compound; space group; functional; formation enthalpy [eV atom⁻¹]
orthorhombic calcium palladium platinum oxide (CaPd2PtO6); No. 65; DFT-r2SCAN; -1.17
cubic Ti-V-Co compound Ti4V3Co; No. 229; DFT-r2SCAN; -0.10
Au6Sn7Si3P12; C2; r²SCAN+rVV10; -0.10
orthorhombic hafnium tungsten rhenium nitride (HfWRe2N6); No. 20; DFT-r2SCAN; -0.77
orthorhombic Sc-Ir-Al compound ScIrAl; No. 63; DFT-r2SCAN; -0.99
trigonal mercury arsenide (HgAs2); No. 164; HSE06+D3; 0.09
Cs5ScWO4(BO3)2; P21; DFT-r2SCAN; -2.50
RhPdAl2; Fm-3m; DFT-r2SCAN; -0.97
cubic thallium tin bromide (Tl2SnBr6); No. 225; DFT-r2SCAN; -0.90
cubic Mg-Ga compound Mg17Ga12; No. 217; DFT-r2SCAN; -0.11
rhombohedral MoNS; No. 166; r²SCAN+rVV10; -0.66
cubic Th3P4-type trititanium tetranitride; -; DFT-r2SCAN; -1.48